Computed values

When HgBiCsTe3 [Cmcm, no. 63] is calculated with r²SCAN+rVV10, the computed Eg is 0.77 eV. We ran r²SCAN on Rh3MgC [Pm-3m, no. 221] and found that its volume-normalized absorption cross section of a small nanosphere in water (400–700 nm) is 14 μm²/μm³ and its volume-normalized absorption cross section of a small nanosphere in water (700–1350 nm) is 4.1 μm²/μm³. We ran r²SCAN on Zn2IrBa2 [C2/m, no. 12] and found that its E_form is -0.27 eV per atom. We ran r²SCAN on CaTaIr2Al [I-4m2] and found that its plasma frequency ωp is 3.60 eV, its rms band velocity at the Fermi level is 3.64 ×10⁵ m/s, its λ × ρ0 is 14.9 ×10⁻¹⁶ Ω m², its lowest plasma frequency ωp is 3.46 eV, its largest principal plasma frequency is 3.85 eV and its ρλ product along the best axis is 13.0 ×10⁻¹⁶ Ω m². We ran r²SCAN on MoFe4Ir [F-43m] and found that its interband part of Im ε(ω) at a photon energy of 3 eV is 22 and its interband part of Im ε(ω) at a photon energy of 5 eV is 11. We ran r²SCAN on TiHfSi2 [P21/m, no. 11] and found that its plasma frequency ωp is 2.61 eV, its rms band velocity at the Fermi level is 4.36 ×10⁵ m/s, its λ × ρ0 is 32.2 ×10⁻¹⁶ Ω m², its lowest plasma frequency ωp is 2.53 eV, its largest principal plasma frequency is 2.71 eV and its ρλ product along the best axis is 29.6 ×10⁻¹⁶ Ω m². We ran r²SCAN+rVV10 on C8H5F3N2O [P-1, no. 2] and found that its average electron effective mass is 7.80 m_e. When Ag2SrSi2 [I4/mmm, no. 139] is calculated with r²SCAN, the interband part of Im ε(ω) at a photon energy of 0.5 eV is 15, the interband part of Im ε(ω) at a photon energy of 0.75 eV is 14, the interband part of Im ε(ω) at a photon energy of 1 eV is 16, the interband part of Im ε(ω) at a photon energy of 1.25 eV is 11, the interband part of Im ε(ω) at a photon energy of 1.5 eV is 9.1 and the interband part of Im ε(ω) at a photon energy of 2 eV is 6.5.